Computed values

* Zn2SSe (P3m1), -1.5% uniaxial strain along [0001]: HSE06@PBE computed minimum direct band gap 2.710 eV
* Zr2PbBaO6 (Pmm2): HSE06 computed minimum direct band gap 5.048 eV
* SnHfSr2O6 (Fm-3m): PBEsol+U computed minimum direct band gap 3.887 eV
* ZnNaHBr2 (Pmmm), at 10 GPa: HSE06@PBE computed minimum direct band gap 3.487 eV